DFT results

- monoclinic ordered Zn0.375Hg0.625Se0.5Te0.5 (Cm): PET-OMat-S (machine-learned potential) formation energy from the elements -0.3 eV/atom
- triclinic Fe9Se10 (P-1): r²SCAN formation energy from the elements -0.2 eV/atom
- monoclinic GdBiSO2 (Cm): r²SCAN (remark: doubtful: it includes the strain energy of another functional's geometry) formation energy from the elements -2.0 eV/atom
- HfAg8 (I4/mmm): r2SCAN-L formation energy from the elements 0.1 eV/atom
- trigonal NbNi2Ag3Al2 (P3m1): PET-OMat-S (machine-learned potential) formation energy from the elements 0.0 eV/atom
- rhombohedral BiAlCl6 (R-3): PET-OMat-S+D3(BJ) (machine-learned potential) formation energy from the elements -1.5 eV/atom
- monoclinic BiAlO3 (P21/m): LDA formation energy from the elements -2.3 eV/atom
- rhombohedral Sn3NO4F3 (R3): SCAN+rVV10 (remark: doubtful: it includes the strain energy of another functional's geometry) formation energy from the elements -1.4 eV/atom
- monoclinic Mn2Hg3Se2Te3 (C2/m): PBEsol formation energy from the elements -0.1 eV/atom
- monoclinic Zr4PdPt3Ge4 (Pm): LDA (remark: doubtful: it includes the strain energy of another functional's geometry) formation energy from the elements -1.0 eV/atom
- orthorhombic Ag2PbSe3 (Cmc21): PBEsol formation energy from the elements -0.1 eV/atom
- trigonal ordered ZnSe0.5Te0.5 (P3m1): r²SCAN formation energy from the elements -0.7 eV/atom
- cubic Cu7In (Fm-3m): r2SCAN-L formation energy from the elements 0.0 eV/atom
- trigonal Ca2PdAu3In2 (P3m1): vdW-DF3-opt2 (remark: doubtful: it includes the strain energy of another functional's geometry) formation energy from the elements -0.7 eV/atom
- orthorhombic Cu3InO6 (Cmmm): MACE-MPA-0 (machine-learned potential) formation energy from the elements -0.9 eV/atom
- monoclinic KAuCdTe2 (P2/c): mBEEF (remark: doubtful: it relaxed to a cell whose proportions differ from the given one's by over 8%) formation energy from the elements -0.7 eV/atom